Simulation summary

compound & system & method & remark & result \\
\hline
Mo(110) (clean surface) & reaction Ta(NMe2)5 → Ta(NMe2)4* + NMe2* (Ta(NMe2)5 = pentakis(dimethylamido)tantalum), 1.12 nm² of surface per supercell & r²SCAN+rVV10 & the saddle covers only part of the step & Bader charge of the reacting Ta atom at the transition state 2.63 e; Bader charge of the reacting N atom at the transition state -1.25 e \\
a-Ta$_2$O$_5$ with a surface OH coverage of 4.7 per nm² & reaction HfI4 → HfI3* + I*, 1.27 nm² of surface per supercell & r²SCAN+rVV10 & one patch of a glass that a learned potential made; the saddle covers only part of the step; the slab has a lower form & Bader charge of the reacting Ta atom at the transition state 3.01 e; Bader charge of the reacting O atom at the transition state -1.22 e; Bader charge of the reacting Hf atom at the transition state 2.35 e; Bader charge of the reacting I atom at the transition state -0.61 e \\